{"formula": "bare GaN(101̄0) surface", "case": "surface Ga atom (bonded to 3 N, and to F of the adsorbate; 0.1 Å below the adsorbate-free surface's top heavy atom) beside intact adsorbed XeF2, at a coverage of 1.01/nm²", "xc": "r2SCAN on r2SCAN+rVV10 geometries", "remark": "at best metastable, as a reacted form is lower", "Bader charge on Ga in the ground state [e]": 1.67, "final-state Bader charge of Ga, including the core-hole charge [e]": 2.00}
{"formula": "aqueous-phase [Bi(NH₃)₃(H₂O)₅]3+", "case": "distorted dodecahedral, singlet", "xc": "B3LYP-D4/C-PCM with no outer waters", "shortest Bi–NH3 bond length [Å]": 2.422, "longest Bi–N_ammine distance [Å]": 2.438, "minimum Bi–O(H2O) bond distance [Å]": 2.627, "longest Bi–water bond distance [Å]": 2.852}
{"formula": "V_Ge near the interface of SiO₂ on a strain-relaxed Si₀.₂₅Ge₀.₇₅(001) substrate", "case": "2.1 Å into Si₀.₂₅Ge₀.₇₅ from interface 2, local environment 2 Ge + 2 Si", "xc": "DFT-HSE06", "remark": "one site in one model", "net spin magnetic moment in charge state +1 [μB]": 1, "shortest distance between neighboring atoms across the vacancy, Si-Ge, charge state +1 [Å]": 2.54, "largest Hirshfeld-projected spin on any one atom, an Ge atom, charge state +1 [μB]": 0.43}
{"formula": "reaction Ir(EtCp)(cod)* → Ir(cod)* + (EtCp)* on Ir(111) precovered with 3.7 CO per nm²", "case": "1.61 nm² cell, cod: 1,5-cyclooctadiene", "xc": "rev-vdW-DF2", "remark": "the barrier may be too high, as the path starts above the reactants' lowest state; DFT didn't follow the whole path", "length of the breaking Ir-C bond in the transition state [Å]": 2.20, "magnitude of the TS imaginary frequency with the slab atoms held fixed [cm^-1]": 71, "q_Bader(ads) at the TS [e]": 0.46, "zero-point energy correction to the forward activation energy [eV]": -0.08}
{"formula": "(La, Cl) co-doped rutile TiO₂ with 1 La replacing Ti and 1 Cl replacing O in 16 formula units", "case": "most stable ordering identified (Cm), optimized at zero stress, undistorted rutile axes labeled so that a ≤ b", "xc": "DFT-PBEsol", "remark": "not checked against measurements; the rutile cell can't hold a distortion that may lower it; functionals disagree on whether it's polar; its symmetry isn't settled; undoped rutile TiO2 comes out much too soft; includes local shifts around the defects", "mean polar displacement Δ_Ti along a [Å]": 0.092, "mean polar off-centring of titanium along the b axis [Å]": 0.092, "mean polar off-centring of titanium along the c axis [Å]": 0.012}
{"formula": "a shorted capacitor of polar (Pca21) Hf0.5Zr0.5O2 (111) between Rh(111) electrodes", "case": "10 cation planes thick, ordered alloy, fcc Rh strained to fit the film, abrupt single-domain model, polarization counted from cubic fluorite", "xc": "RPBE on r2SCAN+rVV10 geometries", "remark": "the same calculation in r2SCAN+rVV10 missed its lab check; includes any change in the interface's bonding", "change in electron Schottky barrier height on polarization reversal (P away from minus toward the electrode) [eV]": -0.09}
{"formula": "the reaction Al(N(CH3)2)F* → AlF* + N(CH3)2* on Al-terminated NiAl(100)", "xc": "RPBE//rev-vdW-DF2", "barrier height from the adsorbed reactant to the transition state [eV]": 0.78}
{"formula": "SiH₂Cl₂ on an initially clean (100) surface of ZrN", "case": "adsorbed as the whole molecule, 0.73 per square nanometre", "xc": "rev-vdW-DF2", "remark": "the same calculation in r2SCAN+rVV10 missed its lab check; at best metastable, as a reacted form is lower in r2SCAN+rVV10", "adsorption energy (negative if bound) [eV]": -2.11}
{"formula": "perovskite SrZrO3 with 2 Er for Zr and 1 O vacancy in 8 formula units", "case": "lowest arrangement found, stress-free, space group Pm, pseudocubic axes a ≤ b ≤ c, single domain at 0 K and fixed strain", "xc": "r2SCAN+rVV10 with PBEsol's Born charges and ε∞", "remark": "this method missed its lab check; the cell is polar, so this may be a frozen ferroelectric's response", "mean static relative permittivity": 30.3, "a-axis static dielectric constant": 35.5, "zero-frequency dielectric constant for E ∥ b": 27.4, "total (ionic + electronic) dielectric constant in the c direction": 27.9}
{"formula": "monoclinic HfO2", "sg": "P21/c", "case": "Al on Hf's site next to Al on Hf's site, charge -1, spin 1/2, about C1 symmetry, nucleus: Hf with 7 O at 2.09 to 2.24 Å, 3.38 Å from the atom with the most spin", "xc": "DD-PBE0 on HSE06 geometries", "remark": "this charge is never the stable one", "Voronoi spin population of the atom [electrons]": -0.003}
{"formula": "vapor-phase oxidative addition (OA) step Pt(CH₃)₂(CO) + HBr → PtH(CH₃)₂Br(CO)", "xc": "ωB97M-V//ωB97X-D3(BJ)", "remark": "this method missed its lab check on activation energies; part of the path wasn't followed, so the barrier may be higher", "298 K enthalpy of the transition structure on the singlet PES relative to infinitely separated reactants [kJ mol⁻¹]": -31.2}
{"formula": "4H-SiC", "sg": "P63mc", "case": "Be on Si's site next to interstitial H, 4H polytype, charge 0, spin 1/2, on the quasi-cubic site of Si, about C1 symmetry, nucleus: C with 1 Be at 1.78 Å and 3 Si at 1.85 to 1.87 Å, 3.14 Å from the atom with the most spin", "xc": "r2SCAN on HSE06 geometries", "Voronoi spin population of the atom [electrons]": 0.096}
{"formula": "zinc-blende InP", "sg": "F-43m", "case": "Be on In's site next to O on P's site, charge +2, Cs symmetry, local vibrational mode: the 4th highest of 8 found about its light atoms", "xc": "DFT-r2SCAN", "harmonic wavenumber shift Δν on substituting ¹⁸O for ¹⁶O at the defect's oxygen site [cm^-1]": -2.2}
{"formula": "ZnO with 25% cation-site Cd doping in the layered-hexagonal (h-BN-type) phase, layers held planar", "case": "pinned to the wurtzite polymorph's (0001) surface mesh, biaxial in-plane strain of +1%, cation disorder from a single Zn₃₆Cd₁₂O₄₈ SQS", "xc": "DFT (LDA)", "remark": "not checked against measurements", "ΔE vs. wurtzite film [meV per formula unit]": 196.7}
{"formula": "amorphous InGaZnO_x (In/Ga/Zn molar ratio 3/2/1)", "case": "Zn atom (bonded to 4 O; 3.75 Å from the defect) at an O vacancy (charge +2; the missing O was bonded to 1 In, 1 Ga and 1 Zn; nearest metals Ga at 2.1 Å, Zn at 2.1 Å, In at 2.2 Å, Ga at 3.1 Å and Ga at 3.3 Å)", "xc": "LAK on r2SCAN geometries", "remark": "such values missed their lab check; a learned potential made the glass", "nuclear quadrupole coupling constant C_Q of ⁶⁷Zn [MHz]": -17.0}
{"formula": "amorphous Ta₂O₅ with 4.7 OH groups/nm²", "case": "C atom (in C8H19N2Ta; bonded to 2 H, N and C; C-N 1.46 Å, C-C 1.52 Å) of the adsorbed product of the step O-H* + O-Ta(NtBu)(NEt2)2* → (O)2Ta(NtBu)(NEt2)* + HNEt2 (earlier: Ta(NtBu)(NEt2)3 binds at O-H and loses NEt2 as HNEt2), at a coverage of 0.79/nm²", "xc": "HSE06 ΔSCF on r2SCAN+rVV10 geometries", "remark": "its lab check passed, but had no case like this; one small patch, and a learned potential made the glass; the surface is metastable, as it has a lower form; the product may have lower forms", "C 1s BE (vs. E_vac of the adsorbate-free surface, one-point calibration to experiment) [eV]": 290.05}